Computed values

r2SCAN meta-GGA gives an O atom (bonded to 4 In; 2.44 Å from the defect) at an O vacancy holding two H (charge +2; as one H on metal and a hydroxyl; the missing O was bonded to 3 In; nearest metals In at 2.1 Å, In at 2.5 Å, Zn at 2.8 Å, In at 2.9 Å and Zn at 3.4 Å) in amorphous multicomponent oxide with In, Ga and Zn cations in a mole ratio of 4:2:3 (remark: such values missed their lab check; a learned potential made the glass) a quadrupole coupling C_Q of ¹⁷O of 2.81 MHz and a field-gradient asymmetry η of 0.83. B3LYP-D4/C-PCM gives the third transition state in the aqueous cleavage of the Sn-O bond of Sn(OH)3-OSn(OH)2CH3 (a cluster model of a tin-oxo resist) by HF with H3O⁺ (3 further explicit waters, etchant at 1 mol/L, its parts already together, a path on which the metal first binds the new group; at this point: Sn-O breaks) a Sn-O distance (bond to the leaving group) of 3.167 Å and a magnitude of the imaginary frequency of 101 cm-1. ωB97X-D3(BJ) predicts that gaseous Cu(dmap) (name: (1-dimethylamino-2-propoxo)copper) has a zero-point energy of 4.703 eV. r2SCAN meta-GGA predicts that glide by [010] on the (001) slip plane of NiGe (nickel germanide) (space group Pnma) (interplanar spacing at the slip plane 1.00 Å, lattice parameters b < a < c) (remark: not checked against measurements) has a unstable stacking fault energy (also relaxed sideways) of 1258 mJ/m² and a fraction of the slip at the energy's maximum (also relaxed sideways) of 0.5. a collision-limit estimate on ωB97M-V//PBE0-D3(BJ) gives the gas-phase reaction Zr(SiH3)4 → Zr(SiH3)3 + SiH3 (remark: not checked against measurements) a log10 of an upper bound on the high-pressure rate constant in s⁻¹ (200 °C) of -6.7, a log10 of an upper bound on the high-pressure rate constant in s⁻¹ (300 °C) of -2.4 and a log10 of an upper bound on the high-pressure rate constant in s⁻¹ (400 °C) of 0.6. scalar-relativistic MP2 predicts that an isolated system of one neutral sodium atom and one neutral xenon atom (ΔE = E_pair − ΣE_atom, lowest electronic state identified) (remark: not checked against measurements) has an interaction energy (3.25 Å apart) of 0.130 eV, an interaction energy (3.5 Å apart) of 0.076 eV and an interaction energy (3.75 Å apart) of 0.042 eV. transition-state theory on optB88-vdW//r²SCAN+rVV10 predicts that the reaction Mo(NMe2)3* + H2 → MoH(NMe2)2* + HNMe2 on a-Al2O3 (7.2 OH/nm²) after the reaction O-H* + Mo(NMe2)4 → O-Mo(NMe2)3* + HNMe2 (in-plane cell area 1.11 nm², pressure of the gas 10 Pa) (remark: not checked against measurements; one patch of a glass that a learned potential made; the path was followed in a higher electronic state; the precursor's own reaction is doubtful; the slab has a lower form) has a Arrhenius activation energy of desorption of the gaseous product (250 °C) of 1.42 eV and a log10 of the rate constant of desorption of the gaseous product in s⁻¹ (250 °C) of 4.8. ωB97M-V//ωB97X-D3(BJ) gives the gas-phase dissociation SeCl(NMe2)⁺ → Se(NMe2)⁺ + Cl (remark: not checked against measurements) a dissociation energy at 0 K of 2.16 eV. HSE06 on r²SCAN geometries predicts that an In atom (bonded to 5 O; to 6 O without the defect; 2.41 Å from the defect) at an O vacancy holding two H (charge +2; as one H on metal and a hydroxyl; the missing O was bonded to 3 In and 1 Zn; nearest metals In at 2.0 Å, In at 2.3 Å, In at 2.4 Å, Zn at 2.4 Å and Zn at 3.0 Å) in amorphous InGaZnO4 (remark: such values missed their lab check, which had only other elements; a learned potential made the glass) has a quadrupole coupling C_Q of ¹¹⁵In of -136 MHz. r²SCAN+rVV10//rev-vdW-DF2 predicts that the CH3CH(CH2)NC(CH2)NC(CH3)CH3* fragmentation step giving CH3CH(CH2)NC(CH2)N* + CH3CCH3* on a NiSi(111) slab with an Ni/Si mixed termination (remark: the same calculation in rev-vdW-DF2 missed its lab check; the surface itself rearranges) has an activation barrier from the adsorbed reactant of 1.08 eV. rev-vdW-DF2 predicts that an adlayer of atomic Cl on Si-terminated TaSi2(10-12) (1.53 nm² cell) (remark: the surface itself rearranges; at best metastable in rev-vdW-DF2; may be far too high, as forms that rebuild the surface were set aside) has a work function (12.4 per nm²) of 5.56 eV and a mean Bader charge per adsorbate (12.4 per nm²) of -0.66 e. LAK on r²SCAN geometries gives an In atom (bonded to 6 O at 2.17 to 2.45 Å) in amorphous multicomponent oxide with In, Ga and Zn cations in a mole ratio of 10:1:1 (pristine structure from quench run 4) (remark: such values missed their lab check, which had only other elements; a learned potential made the glass) a quadrupole coupling C_Q of ¹¹⁵In of -138 MHz. transition-state theory on optB88-vdW//r²SCAN+rVV10 gives the reaction Ru(tmm)(CO)3 → Ru(tmm)(CO)3* (between the inhibitors; Ru(tmm)(CO)3 = tricarbonyl(trimethylenemethane)ruthenium) at a full inhibitor layer of ethanol (bound by EtOH → C2H5O* + ½ H2; 5.9 per nm²) on clean Mo(110) surface (in-plane cell area 1.54 nm², pressure of the gas 10 Pa) (remark: not checked against measurements; from a constrained structure, not a true saddle; the inhibitors move aside, over an unknown barrier; the top may be a constrained point on the way into the layer; with estimated vibrations) a log10 of the net rate per site in s⁻¹, ignoring competing reactions (150 °C) of -12.4, a log10 of the net rate per site in s⁻¹, ignoring competing reactions (250 °C) of -10.6 and a log10 of the net rate per site in s⁻¹, ignoring competing reactions (350 °C) of -9.2. rev-vdW-DF2 gives Au_6/1T-HfS2 (monolayer) (best structure from the search, no reaction with the substrate) (remark: the same calculation in r2SCAN+rVV10 missed its lab check; rests on an intact structure that is metastable against reacting with the surface) a binding energy per atom against isolated adatoms (positive if bound) of 1.12 eV and an energy to detach one atom as an isolated adatom of 1.33 eV. DFT-LDA gives monoclinic (P21/c) HfO2 (clamped to the polar phase's (001) plane at 0% biaxial strain, in its own lowest orientation) (remark: not checked against measurements) an energy relative to the polar Pca21 film of -44.7 meV per formula unit. scalar-relativistic r²SCAN gives an isolated system of one neutral rhodium atom and one neutral tellurium atom (screened-to-unscreened ratio of the internuclear potential, for the lowest state found) (remark: not checked against measurements) a screening function (1.4 Å apart) of 0.00181, a screening function (1.5 Å apart) of 0.00119, a screening function (1.6 Å apart) of 0.000745, a screening function (1.8 Å apart) of 0.000211, a screening function (2 Å apart) of -5.23e-05 and a screening function (2.2 Å apart) of -0.000176. r²SCAN-D4//ωB97X-D3(BJ) predicts that the reaction ZrFCl(g) + e⁻ → ZrCl⁺(g) + F(g) + 2e⁻ (remark: not checked against measurements) has a thermochemical threshold energy at 0 K of 13.43 eV. RPBE//rev-vdW-DF2 predicts that POF3* → PF3* + O* on Rh(111) has an energy of the transition state relative to the gas-phase reactant of 0.57 eV. PBE0-D3(BJ)//ωB97X-D3(BJ) gives the gas-phase dissociative electron attachment e⁻ + Ru(EtCp)Et(CO) → Ru(EtCp)Et⁻ + CO (remark: not checked against measurements) a thermochemical threshold energy at 0 K of 1.97 eV. r²SCAN + Boltzmann transport with a constant mean free path gives LaHg3 (space group P63/mmc) (r2SCAN structure) (remark: not checked against measurements) a transverse orbital magnetoresistance Δρ/ρ (averaged over three axes, with field times mean free path at 100 T nm) of 3.5 %, a transverse orbital magnetoresistance Δρ/ρ (averaged over three axes, with field times mean free path at 1000 T nm) of 79 %, a longitudinal orbital magnetoresistance Δρ/ρ (averaged over three axes, with field times mean free path at 100 T nm) of 1.8 % and a longitudinal orbital magnetoresistance Δρ/ρ (averaged over three axes, with field times mean free path at 1000 T nm) of 27 %. PBE0-D3(BJ) on r²SCAN+rVV10 geometries gives the reaction Si-N + NH3 → Si-NH2 + H-N of one molecule with one Si-N bond in amorphous Si2N2O (at one 1.69 Å bond picked as typical, with the attacked Si bonded to 1 O and 3 N, and the leaving N to 3 Si at angles of 90° and 156° to the bond) (remark: the same calculation in r2SCAN+rVV10 missed its lab check on reaction energies; a learned potential made the glass; other bonds change too; the attacked bond doesn't fully break) a reaction energy (from the free gas and the empty glass, negative if favourable) of 1.43 eV. r2SCAN meta-GGA predicts that ZnO (P63mc) with Ge on 2.08% of the Zn sites (8.8×10²⁰ cm⁻³) (periodic array of neutral dopants, at the undoped r2SCAN lattice, no spin-orbit coupling) (remark: the same calculation in HSE06 missed its lab check; the Fermi level is uncertain) has a Fermi level above the valence band edge of 2.573 eV and a rise of the absorption edge of 1.518 eV. optB88-vdW//rev-vdW-DF2 gives the reaction Pt(CH3)2(cod)(g) + 2 SiH3Cl(g) → PtSi(s) + SiCl2(g) + 4 C2H2(g) + 5 H2(g) + 2 CH3(g) (cod: 1,5-cyclooctadiene) (remark: this method missed its lab check, putting depositions too far uphill) an electronic reaction energy of 12.64 eV, a reaction free energy with each gas at 1 bar (200 °C) of 5.02 eV, a reaction free energy with each gas at 1 bar (300 °C) of 3.68 eV and a reaction free energy with each gas at 1 bar (400 °C) of 2.33 eV. transition-state theory on r²SCAN+rVV10 predicts that the reaction Hf(NMe2)4 → Hf(NMe2)3* + NMe2* (Hf(NMe2)4 = tetrakis(dimethylamido)hafnium) on monoclinic ZrO2(-111), hydroxylated (4.5 bridging OH per nm²) (in-plane cell area 1.33 nm², pressure of the gas 10 Pa) (remark: this method missed its lab check on sticking probabilities; includes a rearrangement of the surface; with estimated vibrations) has a log10 of the prefactor of the reaction from the adsorbed state in s⁻¹ (250 °C) of 13.2 and a log10 of the rate constant of the reaction from the adsorbed state in s⁻¹ (250 °C) of 0.7.